Calculated properties

| Compound | Case | Theory | Remark | Result |
|---|---|---|---|---|
| cassiterite (SnO2) | Si at the Sn position, charge +1, spin 1/2, about C2v symmetry, nucleus: Sn with 6 O at 2.03 to 2.24 Å, 2.24 Å from the atom with the most spin, mean of 2 alike | PBEsol on HSE06 geometries | the isotropic part lacks core polarization | isotropic ¹¹⁹Sn hyperfine coupling constant A_iso 131 MHz; anisotropic ¹¹⁹Sn hyperfine coupling constant b (A∥ = a + 2b) 4.33 MHz |
| cubic diamond (C) | monovacancy, charge -2, spin 1, about C3v symmetry, nucleus: C with 3 C at 1.49 to 1.50 Å, with the most spin, mean of 3 alike | DD-PBE0 on HSE06 geometries | - | A_iso(¹³C) 133 MHz; dipolar ¹³C hyperfine coupling constant T (A∥ = a_iso + 2T) 27.5 MHz; Voronoi spin population of the atom 0.516 electrons |
| Σ99(771)[1-10] symmetric tilt CSL boundary in face-centred cubic Cu | - | RPBE | the same calculation in r2SCAN missed its lab check | γGB 0.567 J m⁻² |
| gas-phase dissociation InMe(OiPr)⁺ → In(OiPr) + CH3⁺ | - | ωB97M-V//ωB97X-D3(BJ) | not checked against measurements | ΔE_diss(0 K) 4.06 eV |